thermal ALD of Mo on Mo(110) from Mo(CH2CHCHCH2)3, then HCOOH, doses: 10 Pa for 2 s then 100 Pa for 10 s, with 5 s purges; a mean-field microkinetic model on RPBE//rev-vdW-DF2 (worse than guessing on published processes) (remark: this model missed its lab check; the precursor already loosens a ligand as it lands; the model has no sink for the precursor's carbon, so any that stays limits growth; saturation is unsure, as dense layers rebuild the surface; no growth of Mo, with solid Mo4O11 favoured; that may be false, as this functional puts deposition too far uphill); net Mo atom uptake per ALD cycle at 200 °C 0.00 atoms/nm²